Computed values

With DFT (PBEsol), we obtain for MgCuSi (space group P31m) an average DOS within approximately ±0.4 eV of the Fermi level of 0.382 states/eV per atom.

Calculations on a 2D sheet of rhombohedral chromium(III) chloride (space group R-3, no. 148) (layer count 2) with r2SCAN+rVV10 yield a cleaving energy of 0.23 J m-2.

Calculations on a substitutional Al impurity at the Co site (next to 5 Co, 8 Fe and 1 Ni) in Co4 Fe6 Ni1 Pt1 (space group Amm2, no. 38) (1 out of 12) with BEEF-vdW yield an average DOS within approximately ±0.4 eV of the Fermi level of 0.913 states/eV per atom, a spin polarization near the Fermi level of -58.22 %, a net spin magnetisation per cell of 67.5 μB and a maximum site-projected spin moment of 2.691 μB.

With PET-OMat-S (machine-learned potential), we obtain for Cu1 Sc1 Y1 (space group I4mm, no. 107) (remark: without LO-TO splitting) an ω_max(Γ) of 172 1/cm.

Calculations on neutral antisite W on the Mo sublattice (next to 8 W) in Mo5 W2 (space group I4/mmm, no. 139) (35-atom host supercell, W-rich regime) with mBEEF (remark: doubtful: it includes the strain energy of another functional's geometry) yield a ΔEf of 0.02 eV.

Calculations on a (100) slab of Nb1 Pd4 Pt1 (space group Cmmm, no. 65) (t_film = 5.9 Å) with HSE06 hybrid DFT yield an average DOS within approximately ±0.2 eV of the Fermi level of 0.497 states/eV per atom.

With r2SCAN meta-GGA, we obtain for a substitutional Pb impurity at the Cu site in Cu1 K1 S1 (space group Pnma, no. 62) (1 out of 8) a substitution energy of 1.02 eV.

Calculations on RhAsTe (space group P21/c) with r2SCAN meta-GGA yield a volume per atom of 20.6 Å³/atom.